Task: estimate the HSE06 hybrid DFT result for an O vacancy with added 2 F near the interface of SiO2 on Si(001) (model 2) (5.2 Å into the amorphous SiO2 from interface 1) (remark: one site in one model; not checked against measurements).
Answer: binding energy (positive if bound) relative to 2 separate atoms of interstitial F 5.4 Å into the amorphous SiO2 (Fermi level at the VBM of Si) 6.27 eV, binding energy (positive if bound) relative to 2 separate atoms of interstitial F 5.4 Å into the amorphous SiO2 (Fermi level at mid-gap of Si) 5.15 eV and binding energy (positive if bound) relative to 2 separate atoms of interstitial F 5.4 Å into the amorphous SiO2 (Fermi level at the CBM of Si) 4.02 eV